DFT results

With PET-OMat-S (machine-learned potential), we obtain for KNaAg$_{2}$C$_{4}$N$_{4}$ (P2/m) (at 6 GPa) a lowest optical phonon frequency at Γ (imaginary shown as negative) of 25.56 1/cm.

With SevenNet-0 (machine-learned potential), we obtain for Al$_{4}$BSb$_{5}$ (R3m) a lowest optical phonon frequency at Γ (imaginary shown as negative) of 31.03 1/cm.

Calculations on VN (I41md) with DFT (LDA) yield a lowest optical phonon frequency at Γ (imaginary shown as negative) of 307.6 1/cm.

With hybrid DFT (HSE06), we obtain for BaPdLiGa (R3m) (on the lattice of BaPdCuGa) a lowest optical phonon frequency at Γ (imaginary shown as negative) of 39.09 1/cm.

Calculations on ScTiZr$_{6}$Cu$_{4}$ (I4mm) with DFT (r2SCAN) yield a lowest optical phonon frequency at Γ (imaginary shown as negative) of 70.40 1/cm.

Calculations on Zr$_{2}$TiCu (P4/mmm) (+3% biaxial strain in the (100) plane, other dimensions held) with DFT (PBEsol) yield a lowest optical phonon frequency at Γ (imaginary shown as negative) of 104.4 1/cm.

With PET-OMat-S (machine-learned potential), we obtain for SiGe (P-6m2) (+2.4% shear strain between [0001] and [11-20]) a lowest optical phonon frequency at Γ (imaginary shown as negative) of 66.10 1/cm.

Calculations on B$_{2}$PAs (P$\bar{4}$m2) (at 8 GPa) with DFT (r2SCAN) yield a lowest optical phonon frequency at Γ (imaginary shown as negative) of 260.7 1/cm, an average lattice thermal conductivity at 300 K of 522.0 W/m-K, a κ$_{L}$ perpendicular to c at 300 K of 558.3 W/m-K, a c-axis lattice thermal conductivity at 300 K of 449.5 W/m-K and an isotopically pure lattice thermal conductivity κ$_{pure}$ at 300 K, averaged over x, y and z of 567.0 W/m-K.

Calculations on ThTlInF$_{6}$ (P$\bar{6}$) (+3% biaxial strain in the (0001) plane, other dimensions held) with DFT (PBEsol) yield a lowest optical phonon frequency at Γ (imaginary shown as negative) of -31.21 1/cm, a mean clamped-ion dielectric constant of 3.393 and a zero-frequency electronic refractive index (directional average) of 1.842.

Calculations on Mg3Y6Cu2Ni (Cmmm) (+1% biaxial strain in the (010) plane) with DFT (PBEsol) yield a lowest optical phonon frequency at Γ (imaginary shown as negative) of 56.76 1/cm.

Calculations on Ti$_{2}$Nb$_{2}$Ru (I4/mmm) with PET-OMat-S (machine-learned potential) yield a lowest optical phonon frequency at Γ (imaginary shown as negative) of 69.86 1/cm.

With MACE-MPA-0 (machine-learned potential), we obtain for ErNbAl$_{4}$ (F$\bar{4}$3m) a lowest optical phonon frequency at Γ (imaginary shown as negative) of 98.70 1/cm.